First-principles data

Task: estimate the r2SCAN with HSE06 band edges result for Zr vacancy in CaZr2TeO8 (space group Cmmm).
Answer: number of unpaired electrons (q = +4) 0.00, number of unpaired electrons (q = +2) 0.00, number of unpaired electrons (q = +1) 1, number of unpaired electrons (q = 0) 0.00, number of unpaired electrons (q = -1) 1 and number of unpaired electrons (q = -2) 0.00

Q: What does r2SCAN with HSE06 band edges give for tin-site vanadium in kesterite-type Cu2ZnSnS4?
A: The number of unpaired electrons (q = +1) is 0.00, the number of unpaired electrons (q = 0) is 1 and the number of unpaired electrons (q = -1) is 2.